| Compound | Space group | Case | Functional | Distance between the film's outermost nuclei other than H [Å] | Shortest distance between two atoms other than H [Å] |
|---|---|---|---|---|---|
| α-Sn | Fd-3m | (110) facet, hydrogen-terminated film, 4.7 Å thick | GGA-PBE | 2.234 | 2.829 |